First-principles data

When the etch step (*O)3Si(CH3) + HF(g) + NH3(g) → (*O)3SiF + CH4(g) + NH3(g) (HF replacing CH3, with NH3 as the proton's relay) on a-SiO2 (4.1 Si-CH3/nm²) (at the Si atom initially coordinated to three O at 1.61, 1.64 and 1.66 Å and one C at 1.84 Å, breaking the 1.84 Å bond, 1.45 nm² supercell) is calculated with RPBE//r2SCAN+rVV10 (remark: not checked against measurements; one patch of a glass that a learned potential made; one site of one small amorphous model), the co-adsorption energy of the two reactant molecules (negative if bound) is -0.61 eV.